wurtzite AlN [P63mc], density: 18, kelvin: 300, masses: electron 0.31 hole 1.78 / py-sc-fermi / log10 of the free electron concentration in cm⁻³ at 300 K 6.5